{"formula": "(Al,Be)Ox-inserted amorphous SiO2/HfO2 (inserted cations: 50% Al, 50% Be)", "xc": "r2SCAN meta-GGA", "remark": "a learned potential made the glass", "added thickness [Å]": 1.53, "energy per cation from its crystalline oxide [eV]": 0.467}
{"formula": "(Zr,Mg)Ox-inserted amorphous SiO2/HfO2 (inserted cations: 75% Zr, 25% Mg)", "xc": "r2SCAN meta-GGA", "remark": "a learned potential made the glass", "added thickness [Å]": 2.31, "energy per cation from its crystalline oxide [eV]": 0.310}
{"formula": "(Ba,Zr)Ox-inserted amorphous SiO2/HfO2 (inserted cations: 75% Ba, 25% Zr)", "xc": "r2SCAN meta-GGA", "remark": "a learned potential made the glass", "added thickness [Å]": 3.02, "energy per cation from its crystalline oxide [eV]": -1.08}
{"formula": "(Al,Tb)Ox-inserted amorphous SiO2/HfO2 (inserted cations: 50% Al, 50% Tb)", "xc": "r2SCAN meta-GGA", "remark": "a learned potential made the glass", "added thickness [Å]": 2.29, "energy per cation from its crystalline oxide [eV]": 0.155}
{"formula": "(Yb,B)Ox-inserted amorphous SiO2/HfO2 (inserted cations: 75% Yb, 25% B)", "xc": "r2SCAN meta-GGA", "remark": "a learned potential made the glass", "added thickness [Å]": 2.38, "energy per cation from its crystalline oxide [eV]": 0.098}
{"formula": "(Nb,Dy)Ox-inserted amorphous SiO2/HfO2 (inserted cations: 75% Nb, 25% Dy)", "xc": "r2SCAN meta-GGA", "remark": "a learned potential made the glass", "added thickness [Å]": 3.14, "energy per cation from its crystalline oxide [eV]": -0.098}
{"formula": "(P,Al)Ox-inserted amorphous SiO2/HfO2 (inserted cations: 75% P, 25% Al)", "xc": "r2SCAN meta-GGA", "remark": "a learned potential made the glass", "added thickness [Å]": 3.42, "energy per cation from its crystalline oxide [eV]": -0.634}